First-principles data

Compound & Symmetry & Case & Theory & Remark & Energy of substitution [eV] \\
\hline
orthorhombic PtSi & No. 62 & sodium on the silicon site (NaSi), substituted fraction x = 1/16 & PET-MAD-S 1.6 (machine-learned potential) & - & 0.52 \\
Mg2C3 & No. 12 & silicon on the carbon site (SiC) (5-fold site), substituted fraction x = 1/36 & LDA & doubtful: it includes the strain energy of another functional's geometry & 2.23 \\
La4Pt & I4/m & Ag substituting for Pt, 1 in 5 & SOGGA & - & 1.49 \\
Ca2LaTaO6 & No. 148 & zirconium on the tantalum site (ZrTa), substituted fraction x = 1/7 & r²SCAN & doubtful & 1.87 \\
HP2-SiS2 & - & tellurium on the silicon site (TeSi) (site 2 of 3), substituted fraction x = 1/12 & PET-OMat-S (machine-learned potential) & - & 2.78 \\
YSc2CBi & P2/m & Sb substituting for Bi, 1 in 6 & r²SCAN & - & -0.58 \\
ordered LiIn0.5Ga0.5Se2 & No. 82 & silicon on the gallium site (SiGa), substituted fraction x = 1/5 & HSE06 & - & 2.45 \\
ordered Zr0.5Ti0.5SnS4 & No. 10 & arsenic on the sulfur site (AsS) (next to 2 Sn and 1 Zr), substituted fraction x = 1/16 & r2SCAN+SOC & doubtful: it includes the strain energy of another functional's geometry & 2.23 \\
Be12Fe & No. 139 & platinum on the iron site (PtFe), substituted fraction x = 1/4 & r²SCAN & - & -1.53 \\
ordered AgIn0.5Ga0.5SeTe & No. 5 & bromine on the selenium site (BrSe), substituted fraction x = 1/8 & mBEEF & doubtful: it includes the strain energy of another functional's geometry & 0.54 \\
Ca2MgO3 & P-3m1 & P substituting for O (next to 3 Ca and 3 Mg), 1 in 12 & MACE-MPA-0 (machine-learned potential) & - & 6.57 \\
ordered LaTa0.5Nb0.5O4 & No. 3 & lutetium on the lanthanum site (LuLa) (site 1 of 2), substituted fraction x = 1/4 & GGA-PBEsol & - & 0.42 \\
Sn3AsTe2 & P-1 & Cl substituting for Te, 1 in 12 & r²SCAN & doubtful: it includes the strain energy of another functional's geometry & -0.95 \\
Ti3Cu4 & No. 139 & bismuth on the titanium site (BiTi) (10-fold site), substituted fraction x = 1/15 & optPBE-vdW & doubtful: it includes the strain energy of another functional's geometry & 1.58 \\
Au13Cu3 & Amm2 & Pt substituting for Au (site 4 of 7), 1 in 26 & r2SCAN-L & doubtful: it includes the strain energy of another functional's geometry & 0.01 \\
BaSiO3 & No. 19 & tin on the silicon site (SnSi), substituted fraction x = 1/8 & r2SCAN+rVV10 & - & 5.25 \\
Y5CuTe4 & No. 87 & silver on the copper site (AgCu), substituted fraction x = 1/4 & MACE-MPA-0 (machine-learned potential) & - & -0.05 \\
Rb2AcLaS4 & No. 10 & iodine on the sulfur site (IS) (next to 2 Ac, 1 La and 3 Rb), substituted fraction x = 1/16 & GGA-PBEsol & - & 1.47 \\
BeHg3Te4 & P-43m & Al substituting for Hg, 1 in 12 & r²SCAN & doubtful: two programs disagree under PBEsol & -0.35 \\
PtNiSi & No. 129 & indium on the silicon site (InSi), substituted fraction x = 1/8 & LDA & doubtful: it includes the strain energy of another functional's geometry & 1.93 \\
BaCu2P4 & Fddd & O substituting for P, 1 in 24 & SevenNet-l3i5 (machine-learned potential) & - & -1.44 \\
cubic BaSnO3 & No. 221 & lutetium on the tin site (LuSn), substituted fraction x = 1/8 & r²SCAN & - & -3.24 \\
Hg3SSe2 & No. 8 & indium on the mercury site (InHg) (next to 1 S and 3 Se), substituted fraction x = 1/18 & HSE06 & - & -0.53 \\
CoNiB & No. 43 & gallium on the cobalt site (GaCo), substituted fraction x = 1/8 & HSE06 & doubtful: it includes the strain energy of another functional's geometry & -0.05 \\
BaAu2P4 & No. 70 & lead on the phosphorus site (PbP), substituted fraction x = 1/16 & HSE06 & doubtful: it includes the strain energy of another functional's geometry & 1.57 \\
Sr2Cu4GeP3 & No. 115 & antimony on the phosphorus site (SbP) (4-fold site), substituted fraction x = 1/12 & HSE06 & - & 0.07 \\
ordered Ga0.625Al0.375Sb & No. 35 & arsenic on the antimony site (AsSb) (next to 3 Al and 1 Ga), substituted fraction x = 1/16 & r2SCAN+SOC & doubtful: it includes the strain energy of another functional's geometry & -0.47 \\
CaAg6Al6 & No. 12 & cadmium on the silver site (CdAg) (site 3 of 3), substituted fraction x = 1/12 & HSE06 & - & 0.50 \\
B20 RuGe & No. 198 & manganese on the ruthenium site (MnRu), substituted fraction x = 1/16 & HSE06 & doubtful: it includes the strain energy of another functional's geometry & 0.63 \\
Ca2PtNiN & No. 123 & lead on the platinum site (PbPt), substituted fraction x = 1/6 & PET-OMAD-S (machine-learned potential) & - & 0.92 \\
GdMnSi & No. 129 & germanium on the silicon site (GeSi), substituted fraction x = 1/8 & MACE-MPA-0 (machine-learned potential) & - & 0.28 \\
Cd5ZnS2Te4 & No. 1 & antimony on the tellurium site (SbTe) (site 3 of 4), substituted fraction x = 1/8 & r²SCAN & - & 1.65 \\